Calculated properties

crystal & symmetry & case & theory & remark & result \\
\hline
Ti4C & R-3m & - & DFT-r2SCAN & - & volume 14.9 Å³ per atom \\
HfScN2 & R-3m & wavelength: 633, thickness: 10 & DFT-PBEsol & - & redness a* 33; yellowness b* 58; chroma C* 67; share of sunlight that a flat surface absorbs 29 %; transmittance of daylight through a film 10 nm thick 91 %; width of the hyperbolic range of photon energy 0.00 eV \\
ordered AgTe0.5S1.5 & Cc & - & DFT-r2SCAN & - & electronic permittivity by r2SCAN 8.95 \\
Ga2Pt3Dy & P6_3/mmc & - & DFT-r2SCAN & 4f moments left out & net moment 0.00 μB per atom \\